First-principles data

| Compound | Symmetry | Case | Method | Remark | Result |
|---|---|---|---|---|---|
| hydroxylated α-Al2O3(0001), with 15.3 bridging OH per nm² | - | band of the O-H stretch of hydrogen-bonded OH bonded to two Al (2 modes per cell) at the reacting site before the step O-H* + (O)2MoF4* → (O)3MoF3* + HF (earlier: MoF6 binds at O-H and loses F as HF, then the grafted group loses F as HF to another O-H), 1.4 nm² cell | rev-vdW-DF2 | such values missed their lab check in r2SCAN+rVV10 | intensity-weighted ⟨ν̃_harm⟩ 3496 cm-1 |
| bare wurtzite ZnO(10-10) | - | band of the Mo-O stretch of O bonded to Mo (one mode per cell) at the reacting site after the step MoO2Cl2 → MoO2Cl* + Cl*, 1.3 nm² cell | rev-vdW-DF2 | such values missed their lab check in r2SCAN+rVV10; the product may have lower forms | harmonic frequency ω 1005 cm-1 |
| wurtzite BeO | P63mc | F on O's site next to interstitial H, charge 0, Cs symmetry, local vibrational mode: the 2nd highest of 3, a bend or wag of H across its bonds to Be and Be | HSE06 at r2SCAN's lattice | - | harmonic frequency ω 1365 cm-1 |
| α-cristobalite SiO2(101) surface with 4.9 single silanol groups per nm² | - | band of the Si-O stretch of OH bonded to Hf and Si (one mode per cell) at the reacting site after the step O-HfCl3* + O → O-HfOCl2* + Cl (earlier: HfCl4 binds at O-H and loses Cl as HCl), 1.6 nm² cell | DFT (PBEsol) | such values missed their lab check in r2SCAN+rVV10; the product may have lower forms | harmonic frequency ω 776 cm-1 |